compound & case & functional & remark & result \\
\hline
gaseous P(NEtMe)2(OH) & name: bis(ethylmethylamino)(hydroxy)phosphine & binary-encounter-Bethe (BEB) theory on G0W0 levels//ωB97X-D3(BJ) & not checked against measurements & k$_{ion}$ (Maxwellian electrons, k$_{BT}$ = 2 eV) 9.1e-16 m³/s; k$_{ion}$ (Maxwellian electrons, k$_{BT}$ = 3 eV) 6.4e-15 m³/s; k$_{ion}$ (Maxwellian electrons, k$_{BT}$ = 5 eV) 3.9e-14 m³/s; k$_{ion}$ (Maxwellian electrons, k$_{BT}$ = 10 eV) 2e-13 m³/s \\
gaseous Zr(OEt)2 & name: diethoxozirconium & binary-encounter-Bethe (BEB) theory on G0W0 levels//ωB97X-D3(BJ) & not checked against measurements; a ground state's spin is unsure; spin-contaminated & k$_{ion}$ (Maxwellian electrons, k$_{BT}$ = 2 eV) 2.9e-15 m³/s; k$_{ion}$ (Maxwellian electrons, k$_{BT}$ = 3 eV) 1.2e-14 m³/s; k$_{ion}$ (Maxwellian electrons, k$_{BT}$ = 5 eV) 4.6e-14 m³/s; k$_{ion}$ (Maxwellian electrons, k$_{BT}$ = 10 eV) 1.8e-13 m³/s \\
gaseous ScCl3(C2H4) & name: trichloro(ethylene)scandium & binary-encounter-Bethe (BEB) theory on G0W0 levels//ωB97X-D3(BJ) & not checked against measurements & k$_{ion}$ (Maxwellian electrons, k$_{BT}$ = 2 eV) 3.6e-16 m³/s; k$_{ion}$ (Maxwellian electrons, k$_{BT}$ = 3 eV) 3.5e-15 m³/s; k$_{ion}$ (Maxwellian electrons, k$_{BT}$ = 5 eV) 2.5e-14 m³/s; k$_{ion}$ (Maxwellian electrons, k$_{BT}$ = 10 eV) 1.3e-13 m³/s \\
gaseous TiF4 & name: titanium tetrafluoride & binary-encounter-Bethe (BEB) theory on G0W0 levels//ωB97X-D3(BJ) & not checked against measurements & k$_{ion}$ (Maxwellian electrons, k$_{BT}$ = 2 eV) 1.5e-17 m³/s; k$_{ion}$ (Maxwellian electrons, k$_{BT}$ = 3 eV) 2.9e-16 m³/s; k$_{ion}$ (Maxwellian electrons, k$_{BT}$ = 5 eV) 3.7e-15 m³/s; k$_{ion}$ (Maxwellian electrons, k$_{BT}$ = 10 eV) 3.1e-14 m³/s \\
gaseous RuF2(NH2) & name: amidodifluororuthenium & binary-encounter-Bethe (BEB) theory on G0W0 levels//ωB97X-D3(BJ) & not checked against measurements; a ground state's spin is unsure & k$_{ion}$ (Maxwellian electrons, k$_{BT}$ = 2 eV) 2.5e-16 m³/s; k$_{ion}$ (Maxwellian electrons, k$_{BT}$ = 3 eV) 2e-15 m³/s; k$_{ion}$ (Maxwellian electrons, k$_{BT}$ = 5 eV) 1.3e-14 m³/s; k$_{ion}$ (Maxwellian electrons, k$_{BT}$ = 10 eV) 6.8e-14 m³/s \\
gaseous TiF(NH2) & name: amidofluorotitanium & binary-encounter-Bethe (BEB) theory on G0W0 levels//ωB97X-D3(BJ) & not checked against measurements & k$_{ion}$ (Maxwellian electrons, k$_{BT}$ = 2 eV) 5.1e-16 m³/s; k$_{ion}$ (Maxwellian electrons, k$_{BT}$ = 3 eV) 2.9e-15 m³/s; k$_{ion}$ (Maxwellian electrons, k$_{BT}$ = 5 eV) 1.4e-14 m³/s; k$_{ion}$ (Maxwellian electrons, k$_{BT}$ = 10 eV) 6.2e-14 m³/s \\
gaseous Ru(allyl)(CO) & name: (allyl)(carbonyl)ruthenium & binary-encounter-Bethe (BEB) theory on G0W0 levels//ωB97X-D3(BJ) & not checked against measurements & k$_{ion}$ (Maxwellian electrons, k$_{BT}$ = 2 eV) 1.2e-15 m³/s; k$_{ion}$ (Maxwellian electrons, k$_{BT}$ = 3 eV) 6.9e-15 m³/s; k$_{ion}$ (Maxwellian electrons, k$_{BT}$ = 5 eV) 3.4e-14 m³/s; k$_{ion}$ (Maxwellian electrons, k$_{BT}$ = 10 eV) 1.5e-13 m³/s \\
gaseous Ni(MeCp)(OH) & name: hydroxo(methylcyclopentadienyl)nickel & binary-encounter-Bethe (BEB) theory on G0W0 levels//ωB97X-D3(BJ) & not checked against measurements & k$_{ion}$ (Maxwellian electrons, k$_{BT}$ = 2 eV) 6e-16 m³/s; k$_{ion}$ (Maxwellian electrons, k$_{BT}$ = 3 eV) 4.3e-15 m³/s; k$_{ion}$ (Maxwellian electrons, k$_{BT}$ = 5 eV) 2.6e-14 m³/s; k$_{ion}$ (Maxwellian electrons, k$_{BT}$ = 10 eV) 1.3e-13 m³/s \\
gaseous Ti(NMe2)3(O2CH) & name: tris(dimethylamido)(formato)titanium & binary-encounter-Bethe (BEB) theory on Hartree-Fock orbitals with an ωB97M-V threshold & not checked against measurements & k$_{ion}$ (Maxwellian electrons, k$_{BT}$ = 2 eV) 8.5e-16 m³/s; k$_{ion}$ (Maxwellian electrons, k$_{BT}$ = 3 eV) 5.9e-15 m³/s; k$_{ion}$ (Maxwellian electrons, k$_{BT}$ = 5 eV) 3.6e-14 m³/s; k$_{ion}$ (Maxwellian electrons, k$_{BT}$ = 10 eV) 1.9e-13 m³/s \\
gaseous VH2 & name: vanadium dihydride & binary-encounter-Bethe (BEB) theory on Hartree-Fock orbitals with an ωB97M-V threshold & not checked against measurements; its ionization threshold is unsure & k$_{ion}$ (Maxwellian electrons, k$_{BT}$ = 2 eV) 3.5e-16 m³/s; k$_{ion}$ (Maxwellian electrons, k$_{BT}$ = 3 eV) 2.3e-15 m³/s; k$_{ion}$ (Maxwellian electrons, k$_{BT}$ = 5 eV) 1.2e-14 m³/s; k$_{ion}$ (Maxwellian electrons, k$_{BT}$ = 10 eV) 5e-14 m³/s \\
gaseous Al(vinyl)3 & name: trivinylaluminium & binary-encounter-Bethe (BEB) theory on Hartree-Fock orbitals with an ωB97M-V threshold & not checked against measurements & k$_{ion}$ (Maxwellian electrons, k$_{BT}$ = 2 eV) 6.5e-16 m³/s; k$_{ion}$ (Maxwellian electrons, k$_{BT}$ = 3 eV) 4.8e-15 m³/s; k$_{ion}$ (Maxwellian electrons, k$_{BT}$ = 5 eV) 2.9e-14 m³/s \\
gaseous Ge(MeCp)2 & name: bis(methylcyclopentadienyl)germanium & binary-encounter-Bethe (BEB) theory on G0W0 levels//ωB97X-D3(BJ) & not checked against measurements & k$_{ion}$ (Maxwellian electrons, k$_{BT}$ = 2 eV) 1.9e-15 m³/s; k$_{ion}$ (Maxwellian electrons, k$_{BT}$ = 3 eV) 1.2e-14 m³/s; k$_{ion}$ (Maxwellian electrons, k$_{BT}$ = 5 eV) 6.1e-14 m³/s; k$_{ion}$ (Maxwellian electrons, k$_{BT}$ = 10 eV) 2.7e-13 m³/s \\
gaseous PbF4 & name: lead tetrafluoride & binary-encounter-Bethe (BEB) theory on G0W0 levels//ωB97X-D3(BJ) & not checked against measurements; too low, as an outer core shell is left out & k$_{ion}$ (Maxwellian electrons, k$_{BT}$ = 2 eV) 1.9e-17 m³/s; k$_{ion}$ (Maxwellian electrons, k$_{BT}$ = 3 eV) 3.5e-16 m³/s; k$_{ion}$ (Maxwellian electrons, k$_{BT}$ = 5 eV) 4.2e-15 m³/s; k$_{ion}$ (Maxwellian electrons, k$_{BT}$ = 10 eV) 3.3e-14 m³/s \\
gaseous IrMeCl3 & name: trichloro(methyl)iridium & binary-encounter-Bethe (BEB) theory on G0W0 levels//ωB97X-D3(BJ) & not checked against measurements & k$_{ion}$ (Maxwellian electrons, k$_{BT}$ = 2 eV) 5e-16 m³/s; k$_{ion}$ (Maxwellian electrons, k$_{BT}$ = 3 eV) 4.2e-15 m³/s; k$_{ion}$ (Maxwellian electrons, k$_{BT}$ = 5 eV) 2.8e-14 m³/s; k$_{ion}$ (Maxwellian electrons, k$_{BT}$ = 10 eV) 1.4e-13 m³/s \\
gaseous RhOCl & name: chlorooxorhodium & binary-encounter-Bethe (BEB) theory on G0W0 levels//ωB97X-D3(BJ) & not checked against measurements & k$_{ion}$ (Maxwellian electrons, k$_{BT}$ = 2 eV) 2.5e-16 m³/s; k$_{ion}$ (Maxwellian electrons, k$_{BT}$ = 3 eV) 2.1e-15 m³/s; k$_{ion}$ (Maxwellian electrons, k$_{BT}$ = 5 eV) 1.4e-14 m³/s; k$_{ion}$ (Maxwellian electrons, k$_{BT}$ = 10 eV) 7.3e-14 m³/s \\
gaseous Me2SO2 & name: dimethyl sulfone & binary-encounter-Bethe (BEB) theory on G0W0 levels//ωB97X-D3(BJ) & not checked against measurements & k$_{ion}$ (Maxwellian electrons, k$_{BT}$ = 2 eV) 1.3e-16 m³/s; k$_{ion}$ (Maxwellian electrons, k$_{BT}$ = 3 eV) 1.4e-15 m³/s; k$_{ion}$ (Maxwellian electrons, k$_{BT}$ = 5 eV) 1.1e-14 m³/s; k$_{ion}$ (Maxwellian electrons, k$_{BT}$ = 10 eV) 6.8e-14 m³/s \\
gaseous FeCp(CO) & name: carbonyl(cyclopentadienyl)iron & binary-encounter-Bethe (BEB) theory on Hartree-Fock orbitals with an ωB97M-V threshold & not checked against measurements & k$_{ion}$ (Maxwellian electrons, k$_{BT}$ = 2 eV) 7.7e-16 m³/s \\
gaseous OMCTS & name: octamethylcyclotetrasiloxane & binary-encounter-Bethe (BEB) theory on G0W0 levels//ωB97X-D3(BJ) & not checked against measurements & k$_{ion}$ (Maxwellian electrons, k$_{BT}$ = 2 eV) 6.7e-16 m³/s; k$_{ion}$ (Maxwellian electrons, k$_{BT}$ = 3 eV) 6.6e-15 m³/s; k$_{ion}$ (Maxwellian electrons, k$_{BT}$ = 5 eV) 5e-14 m³/s; k$_{ion}$ (Maxwellian electrons, k$_{BT}$ = 10 eV) 2.8e-13 m³/s \\
gaseous GeMeBr2 & name: dibromo(methyl)germanium & binary-encounter-Bethe (BEB) theory on G0W0 levels//ωB97X-D3(BJ) & not checked against measurements & k$_{ion}$ (Maxwellian electrons, k$_{BT}$ = 2 eV) 5.8e-16 m³/s; k$_{ion}$ (Maxwellian electrons, k$_{BT}$ = 3 eV) 4.5e-15 m³/s; k$_{ion}$ (Maxwellian electrons, k$_{BT}$ = 5 eV) 2.7e-14 m³/s; k$_{ion}$ (Maxwellian electrons, k$_{BT}$ = 10 eV) 1.3e-13 m³/s \\
gaseous SiEt3Cl & name: chlorotriethylsilane & binary-encounter-Bethe (BEB) theory on G0W0 levels//ωB97X-D3(BJ) & not checked against measurements & k$_{ion}$ (Maxwellian electrons, k$_{BT}$ = 2 eV) 4.5e-16 m³/s; k$_{ion}$ (Maxwellian electrons, k$_{BT}$ = 3 eV) 4.3e-15 m³/s; k$_{ion}$ (Maxwellian electrons, k$_{BT}$ = 5 eV) 3.1e-14 m³/s; k$_{ion}$ (Maxwellian electrons, k$_{BT}$ = 10 eV) 1.7e-13 m³/s \\
gaseous MoCl5(NiPr2) & name: pentachloro(diisopropylamido)molybdenum & binary-encounter-Bethe (BEB) theory on Hartree-Fock orbitals with an ωB97M-V threshold & not checked against measurements; its ionization threshold is unsure; spin-contaminated & k$_{ion}$ (Maxwellian electrons, k$_{BT}$ = 2 eV) 5e-16 m³/s; k$_{ion}$ (Maxwellian electrons, k$_{BT}$ = 3 eV) 5e-15 m³/s; k$_{ion}$ (Maxwellian electrons, k$_{BT}$ = 5 eV) 3.8e-14 m³/s; k$_{ion}$ (Maxwellian electrons, k$_{BT}$ = 10 eV) 2.2e-13 m³/s \\
gaseous GeCp2 & name: bis(cyclopentadienyl)germanium & binary-encounter-Bethe (BEB) theory on G0W0 levels//ωB97X-D3(BJ) & not checked against measurements & k$_{ion}$ (Maxwellian electrons, k$_{BT}$ = 2 eV) 1.6e-15 m³/s; k$_{ion}$ (Maxwellian electrons, k$_{BT}$ = 3 eV) 9.9e-15 m³/s; k$_{ion}$ (Maxwellian electrons, k$_{BT}$ = 5 eV) 5.2e-14 m³/s; k$_{ion}$ (Maxwellian electrons, k$_{BT}$ = 10 eV) 2.3e-13 m³/s \\
gaseous Ga(OMe)2 & name: dimethoxogallium & binary-encounter-Bethe (BEB) theory on G0W0 levels//ωB97X-D3(BJ) & not checked against measurements & k$_{ion}$ (Maxwellian electrons, k$_{BT}$ = 2 eV) 3.5e-16 m³/s; k$_{ion}$ (Maxwellian electrons, k$_{BT}$ = 3 eV) 2.6e-15 m³/s; k$_{ion}$ (Maxwellian electrons, k$_{BT}$ = 5 eV) 1.6e-14 m³/s; k$_{ion}$ (Maxwellian electrons, k$_{BT}$ = 10 eV) 8.5e-14 m³/s \\
gaseous SiMe2(iBu) & name: isobutyldimethylsilicon & binary-encounter-Bethe (BEB) theory on G0W0 levels//ωB97X-D3(BJ) & not checked against measurements & k$_{ion}$ (Maxwellian electrons, k$_{BT}$ = 2 eV) 8e-16 m³/s; k$_{ion}$ (Maxwellian electrons, k$_{BT}$ = 3 eV) 5.4e-15 m³/s; k$_{ion}$ (Maxwellian electrons, k$_{BT}$ = 5 eV) 3.2e-14 m³/s; k$_{ion}$ (Maxwellian electrons, k$_{BT}$ = 10 eV) 1.6e-13 m³/s \\
gaseous B(tBu)Cl2 & name: (tert-butyl)dichloroborane & binary-encounter-Bethe (BEB) theory on G0W0 levels//ωB97X-D3(BJ) & not checked against measurements & k$_{ion}$ (Maxwellian electrons, k$_{BT}$ = 2 eV) 2.9e-16 m³/s; k$_{ion}$ (Maxwellian electrons, k$_{BT}$ = 3 eV) 3.1e-15 m³/s; k$_{ion}$ (Maxwellian electrons, k$_{BT}$ = 5 eV) 2.3e-14 m³/s; k$_{ion}$ (Maxwellian electrons, k$_{BT}$ = 10 eV) 1.3e-13 m³/s \\
gaseous FeI2(CO)3 & name: tricarbonyldiiodoiron & binary-encounter-Bethe (BEB) theory on Hartree-Fock orbitals with an ωB97M-V threshold & not checked against measurements; a ground state's spin is unsure & k$_{ion}$ (Maxwellian electrons, k$_{BT}$ = 2 eV) 8.8e-16 m³/s; k$_{ion}$ (Maxwellian electrons, k$_{BT}$ = 3 eV) 6.2e-15 m³/s; k$_{ion}$ (Maxwellian electrons, k$_{BT}$ = 5 eV) 3.4e-14 m³/s \\
gaseous MoCl(NMe2) & name: chloro(dimethylamido)molybdenum & binary-encounter-Bethe (BEB) theory on G0W0 levels//ωB97X-D3(BJ) & not checked against measurements & k$_{ion}$ (Maxwellian electrons, k$_{BT}$ = 2 eV) 9.7e-16 m³/s; k$_{ion}$ (Maxwellian electrons, k$_{BT}$ = 3 eV) 6.1e-15 m³/s; k$_{ion}$ (Maxwellian electrons, k$_{BT}$ = 5 eV) 3.3e-14 m³/s; k$_{ion}$ (Maxwellian electrons, k$_{BT}$ = 10 eV) 1.5e-13 m³/s \\
gaseous RuI(CO)2 & name: dicarbonyliodoruthenium & binary-encounter-Bethe (BEB) theory on G0W0 levels//ωB97X-D3(BJ) & not checked against measurements & k$_{ion}$ (Maxwellian electrons, k$_{BT}$ = 2 eV) 8.4e-16 m³/s; k$_{ion}$ (Maxwellian electrons, k$_{BT}$ = 3 eV) 5.6e-15 m³/s; k$_{ion}$ (Maxwellian electrons, k$_{BT}$ = 5 eV) 3e-14 m³/s; k$_{ion}$ (Maxwellian electrons, k$_{BT}$ = 10 eV) 1.3e-13 m³/s \\
gaseous ZrCl3(StBu) & name: (tert-butanethiolato)trichlorozirconium & binary-encounter-Bethe (BEB) theory on G0W0 levels//ωB97X-D3(BJ) & not checked against measurements & k$_{ion}$ (Maxwellian electrons, k$_{BT}$ = 2 eV) 6.5e-16 m³/s; k$_{ion}$ (Maxwellian electrons, k$_{BT}$ = 3 eV) 5.8e-15 m³/s; k$_{ion}$ (Maxwellian electrons, k$_{BT}$ = 5 eV) 4e-14 m³/s; k$_{ion}$ (Maxwellian electrons, k$_{BT}$ = 10 eV) 2.1e-13 m³/s \\
gaseous SiHMe(OEt)2 & name: diethoxy(methyl)silane (DEMS) & binary-encounter-Bethe (BEB) theory on G0W0 levels//ωB97X-D3(BJ) & not checked against measurements & k$_{ion}$ (Maxwellian electrons, k$_{BT}$ = 2 eV) 3e-16 m³/s; k$_{ion}$ (Maxwellian electrons, k$_{BT}$ = 3 eV) 3.1e-15 m³/s; k$_{ion}$ (Maxwellian electrons, k$_{BT}$ = 5 eV) 2.3e-14 m³/s; k$_{ion}$ (Maxwellian electrons, k$_{BT}$ = 10 eV) 1.4e-13 m³/s \\
gaseous Fe(CO)5 & name: pentacarbonyliron & binary-encounter-Bethe (BEB) theory on G0W0 levels//ωB97X-D3(BJ) & not checked against measurements & k$_{ion}$ (Maxwellian electrons, k$_{BT}$ = 2 eV) 4e-16 m³/s; k$_{ion}$ (Maxwellian electrons, k$_{BT}$ = 3 eV) 2.7e-15 m³/s; k$_{ion}$ (Maxwellian electrons, k$_{BT}$ = 5 eV) 1.7e-14 m³/s; k$_{ion}$ (Maxwellian electrons, k$_{BT}$ = 10 eV) 1e-13 m³/s \\
gaseous AlMe(OMe)2 & name: dimethoxo(methyl)aluminium & binary-encounter-Bethe (BEB) theory on G0W0 levels//ωB97X-D3(BJ) & not checked against measurements & k$_{ion}$ (Maxwellian electrons, k$_{BT}$ = 2 eV) 2.7e-16 m³/s; k$_{ion}$ (Maxwellian electrons, k$_{BT}$ = 3 eV) 2.5e-15 m³/s; k$_{ion}$ (Maxwellian electrons, k$_{BT}$ = 5 eV) 1.8e-14 m³/s; k$_{ion}$ (Maxwellian electrons, k$_{BT}$ = 10 eV) 1e-13 m³/s \\